DFT results

At the SevenNet-l3i5 (machine-learned potential) level, the (100) facet of SnInPd2Sr (P4/nmm) (7.0 Å film) shows a surface energy of 0.6 J/m². According to DFT-PBEsol, the (010) facet of Pd5Mo (Cmmm) (17.4 Å film) has a surface energy of 1.7 J/m².